tetragonal Al2ZnPtY (space group I4mm, no. 107) was studied in DFT (PBEsol), where its B0 equals 107 GPa. tetragonal NiFeSn2Zr2 (space group P42_12, no. 90) was studied in PET-OMat-S (machine-learned potential), where its B0 equals 114 GPa. Nb8W (space group I4/mmm) was studied in DFT (PBEsol), where its B0 equals 193 GPa. KV2Br5Cl (space group Cm) was studied in SevenNet-0 (machine-learned potential), where its B0 equals 15 GPa. tetragonal Pt8Nb (space group I4/mmm, no. 139) was studied in DFT (PBEsol), where its B0 equals 284 GPa. tetragonal Zn4Ni2Y (space group P4_2/mnm, no. 136) was studied in MACE-MPA-0 (machine-learned potential), where its B0 equals 90 GPa. monoclinic Sn2PbCs2Te4 (space group C2/m, no. 12) was studied in DFT (PBEsol), where its B0 equals 20 GPa. orthorhombic Al3InAs2P2 (space group Pmm2, no. 25) was studied in PET-OMat-S (machine-learned potential), where its B0 equals 69 GPa. Within MACE-MPA-0 (machine-learned potential), monoclinic FeKCl4 (space group P2_1/c, no. 14) is found to have a B0 of 10 GPa. Within MACE-MPA-0+D3(BJ) (machine-learned potential), monoclinic Mo3S2Se4 (space group Cm, no. 8) is found to have a B0 of 74 GPa. tetragonal BiGaPd2Ti2 (space group I-42d, no. 122) was studied in PET-OMat-S (machine-learned potential), where its B0 equals 110 GPa. Within DFT (PBEsol), hexagonal Cu6La2P3 (space group P-62m, no. 189) is found to have a B0 of 119 GPa. Within DFT (PBEsol), tetragonal Ir2CoCr (space group P4/mmm, no. 123) is found to have a B0 of 314 GPa. orthorhombic Ni3B (space group Cmcm, no. 63) was studied in DFT (PBEsol), where its B0 equals 246 GPa. Within MACE-MPA-0 (machine-learned potential), monoclinic HgPb2O2Cl2 (space group C2/m, no. 12) is found to have a B0 of 34 GPa. Within hybrid DFT (HSE06), orthorhombic NbRb3S2Te2 (space group Fmm2, no. 42) is found to have a B0 of 12 GPa.